Calculated properties

[PBEsol] orthorhombic Al4As3Sb in No. 25: volume = 24 Å³ per atom
[PBE+D3(BJ)] trigonal PtSeTe in No. 164, P-3m1 order with 25% unlike pairs: volume = 22 Å³ per atom
[SevenNet-0 (machine-learned potential)] AuCuSn2 in Pmma, +3% uniaxial strain along [010]: volume = 22 Å³ per atom
[PBEsol] CdHgS2 in P3m1, -2% uniaxial strain along [11-20]: volume = 25 Å³ per atom